Simulation summary

Q: What does r²SCAN give for a (110)-oriented HoOH surface in F-43m, No. 216 (5.5 Å film)?
A: The CBM depth below vacuum is 2.44 eV.

Task: estimate the TASK result for a 2D form of CBiO3 in R-3m, No. 166 (2 layers).
Answer: CBM depth below vacuum 2.09 eV

Task: estimate the r2SCAN+D3(BJ) result for a sheet of β-As2Te3 in R-3m (2 layers).
Answer: CBM depth below vacuum 4.33 eV

Q: What does PBEsol give for a (110)-oriented Ga2AsSb surface in Pmn21, No. 31 (8.1 Å film)?
A: The CBM depth below vacuum is 4.15 eV.

Q: What does LAK give for a (11-20)-oriented Pb2CdSe2Te surface in P-3m1, No. 164 (8.6 Å film)?
A: The CBM depth below vacuum is 3.50 eV.

Q: What does N12-SX give for a 2D form of LuScS2Br2 (remark: doubtful)?
A: The CBM depth below vacuum is 3.91 eV.

Q: What does EV93 give for a (11-20)-cut slab of TlCdInBr6 (about 10 Å thick, with I for the outermost Br)?
A: The CBM depth below vacuum is 3.50 eV.

Q: What does LDA give for a neutral Cu vacancy defect in a sheet of cupric sulfate (CuSO4) (24-atom cell)?
A: The CBM depth below vacuum is 7.55 eV.

Q: What does r²SCAN give for a (100)-oriented In2AlPSb2 surface in I-4m2, No. 119 (6.6 Å film)?
A: The CBM depth below vacuum is 4.57 eV.

Task: estimate the PBEsol result for a (001)-oriented AcBr2I surface in Cmcm, No. 63 (9.5 Å film).
Answer: CBM depth below vacuum 3.32 eV

Q: What does HSE06 give for the (100) surface of AlZrTaO6 in P42nm (9.3 Å film)?
A: The CBM depth below vacuum is 4.02 eV.

Q: What does HSE06 give for a (010)-oriented Mg3S2Se surface in Immm, No. 71 (10.6 Å film)?
A: The CBM depth below vacuum is 2.49 eV.